DFT results

Calculations on the reaction O-[C3H9Si]* + Hf(NMe2)4 → O-Hf(NMe2)3* + [C3H9Si]NMe2 (Hf(NMe2)4 = tetrakis(dimethylamido)hafnium) at a full inhibitor layer of (dimethylamino)trimethylsilane (bound by SiMe3(NMe2) + H* → SiC3H9* + C2H7N; 3.4 per nm²), less one molecule per cell, on amorphous InGaZnO4 surface with an OH density of 6.9 nm⁻² (1.16 nm² supercell, gas pressure 10 Pa) with transition-state theory on optB88-vdW//r2SCAN+rVV10 (remark: not checked against measurements; one patch of a glass that a learned potential made; the slab has a lower form; with estimated vibrations) yield a log10 of the site-normalised net rate (s⁻¹) at 150 °C, parallel reactions not considered of -25.7, a log10 of the site-normalised net rate (s⁻¹) at 250 °C, parallel reactions not considered of -22.0 and a log10 of the site-normalised net rate (s⁻¹) at 350 °C, parallel reactions not considered of -19.6.

With r2SCAN+rVV10, we obtain for the reaction Si2H6(g) → Si2H5* + H* (dissociative adsorption) at the two atoms of one dimer (bare Ge and bare Ge) on bare Ge(001)-(2×1) surface, biaxial strain −3.0% (periodic surface cell, 2.41 nm²) a R(Si-Ge) in the transition-state geometry, new bond of 2.83 Å, a R(H-Ge) in the transition-state geometry, new bond of 1.60 Å, a TS bond length of the Si–H bond that is cleaved of 1.99 Å and a lower bound on ν_imag at the transition state of 174 cm⁻¹.

With optB88-vdW//rev-vdW-DF2, we obtain for the reaction Mo((CH3)3CN)2Cl2* + AlH3* → Mo((CH3)3CN)2Cl* + AlH3Cl* on Mo(110) (remark: the same calculation in rev-vdW-DF2 missed its lab check; a lower path, on which other bonds change too, may exist; the barrier may be far too high, as the path may not begin at the reactant's lowest pose) an energy barrier measured from the isolated adsorbed reactants of 0.81 eV.

With r2SCAN+rVV10, we obtain for the band of the rock of NH2 bonded to Si (mixed with the Si-N stretch of NH2 bonded to Si; motion of the slab's own bonds; 8 modes per cell) at the reacting site before the step N-H* + HfCl4 → N-HfCl3* + HCl on NH2-terminated α-cristobalite SiO2(101) (4.9 NH2/nm²) (supercell cross-section 1.6 nm²) (remark: such values missed their lab check in r2SCAN+rVV10; one of several forms of this termination) an intensity-weighted average harmonic wavenumber of 910 cm⁻¹ and a vibrational wavenumber in the harmonic approximation with hydrogen exchanged for deuterium of 757 cm⁻¹.

With DFT (PBEsol), we obtain for the solute element Sn at the (111)-oriented free surface of copper (Cu) [No. 225] (Sn adatom at an fcc hollow site on the terrace, unreconstructed vicinal (557) surface, A-type steps, terrace width 12.4 Å, one Sn per 7.6 Å of step length) a height relative to the unrelaxed terrace of 2.03 Å and a d_min(Sn-Cu) of 2.57 Å.

With B3LYP-D4/C-PCM, we obtain for the second intermediate in the aqueous cleavage of the Si-N bond of Si(NH2)2(OH)-NHSiH3 (a cluster model of silicon nitride) by HF with acetic acid (3 further explicit waters, etchant at 1 mol/L, its parts already together, associative path; at this point: adduct) a d(Si–N) for the bond to the leaving group of 1.717 Å, a new Si–F bond length of 1.650 Å and an entering group–reaction centre–leaving group bond angle of 121 degrees.

Calculations on near-interfacial V_O in an amorphous SiO2/InGaZnO4 bilayer, both layers amorphous (3-coordinated site (all In) in amorphous InGaZnO4, 1.2 Å away from interface 2) with HISS (remark: one site in one model; shallow levels aren't counted; includes a wider rearrangement of the stack; a lower structure may be missing) yield a preferred charge state for a Fermi level at the valence band top of amorphous InGaZnO4 of 2 e and a most stable charge state when E_F lies at the CBM of a-InGaZnO4 of 0.00 e.

Calculations on the etch step *In + *PH + HF(g) + H2O(g) → *In-F + *PH-H + H2O(g) (HF splitting its H-F bond over In and PH, with H2O as the proton's relay) on InP(100)-(2×2), ending in P dimers with one H each (1.39 nm² cell) with r2SCAN+rVV10 (remark: not checked against measurements) yield an intrinsic barrier from the adsorbed state of 0.79 eV, an energy of the TS referenced to the separated reactants of -0.30 eV and a backward barrier from the adsorbed product state of 0.88 eV.

With B3LYP-D4/C-PCM with no outer waters, we obtain for aqueous-phase [MoO2(C3H5O3)(OH)(H2O)] (distorted octahedral, singlet, ligand bound by 1 alcohol O and 1 carboxyl O, protonated at carboxyl O; ligand, in any protonation state: L-lactate) a bond length from Mo to the ligand's alcohol O of 1.933 Å, a Mo-O(carboxy) bond length of 2.375 Å, a Mo–O_oxo distance of 1.709 Å, a Mo–O(hydroxide) bond distance of 1.919 Å and a Mo–O(water) bond distance of 2.427 Å.

With r2SCAN with semicore states, we obtain for an O atom (bonded to 3 In at 2.05 to 2.18 Å) in a-InGaZnO (In:Ga:Zn = 3:1:2) (sample 3, generated by quenching, no defect introduced) (remark: such values missed their lab check; a learned potential made the glass) a nuclear quadrupole coupling constant C_Q of ¹⁷O of -1.75 MHz.

Calculations on an unsupported 6-cation-layer (001) slab cleaved from ferroelectric o-HfO2 (Pca21) (polar c axis, 1×2 supercell, 3 F⁻ adsorbed on the positive surface and as many O replaced by F on the negative surface per 52 Å² cell) with LDA on r2SCAN+rVV10 geometries (remark: not checked against measurements; includes the effect of the field from its faces' net charge; it may have no barrier to the lower form; rough, as the bare film leaves this phase; only metastable) yield an energy of reaction of HF with the clean slab to give surface charges and H2O, per charge pair (negative if downhill) of -2.474 eV.

With scalar-relativistic r2SCAN, we obtain for an isolated pair of neutral Cu and Hg atoms (lowest electronic state found, positive if the Hg end is positive) a dipole moment μ at an interatomic distance of 0.35 Å of -1.87 D, a dipole moment μ at an interatomic distance of 0.4 Å of -2.84 D, a dipole moment μ at an interatomic distance of 0.45 Å of -1.38 D, a dipole moment μ at an interatomic distance of 0.5 Å of -1.73 D, a dipole moment μ at an interatomic distance of 0.6 Å of -0.89 D and a dipole moment μ at an interatomic distance of 0.7 Å of 0.01 D.

Calculations on Hf(NO3)4 adsorbed on a full inhibitor layer of acetic acid (bound by AcOH + NH2* → C2H3O2* + NH3; 4.3 per nm²), less one molecule per cell, on amorphous Si3N4 with 4.3 NH2 and 4.3 NH per 100 Å² of surface (1.16 nm² supercell, gas pressure 10 Pa) with transition-state theory on ωB97M-V//r2SCAN+rVV10 (remark: not checked against measurements; one patch of a glass that a learned potential made; the slab has a lower form; with estimated vibrations) yield a common logarithm of the fraction of sites occupied by the intact molecule at equilibrium at 250 °C, disregarding reactions of -1.1.

Calculations on the gas-phase dissociative electron attachment e⁻ + InMe(iPr) → InMe⁻ + iPr with r2SCAN-D4//ωB97X-D3(BJ) (remark: not checked against measurements) yield a thermodynamic energy threshold E_thr at 0 K of 0.37 eV.

Calculations on SiHOC(CH3)(CHC(CH3)(O)) on Rh(211) with rev-vdW-DF2 (remark: a bond is so stretched that an adsorbate may be little more than its pieces; some starts fell apart, so it may be short-lived) yield an intramolecular O–Si bond length of the adsorbed species of 1.70 Å.

With DFT (r2SCAN), we obtain for germanium (space group Fd-3m) with a substitutional arsenic concentration of 1.4×10²¹ atoms/cm³ (3.12 at.%) (regularly spaced neutral dopants, constrained to the pristine r2SCAN cell, no SO coupling, CBM assigned to the L point) (remark: not checked against measurements) a doping-induced energy shift of the bottom level of the split CB edge manifold of -0.397 eV, a spectral weight of the lowest CBM-derived level of 23 %, a shift with doping of the next-to-lowest level of the split conduction band minimum (CBM) of -0.063 eV and a spectral weight of the second-lowest CBM-derived level of 74 %.